| formula | space group | theory | net magnetic moment μ [μ_B/atom] |
|---|---|---|---|
| VAu5Ag2 | #139 | GAM | 0.37 |
| RbMgCrBr6 | P312 | HSE06 | 0.33 |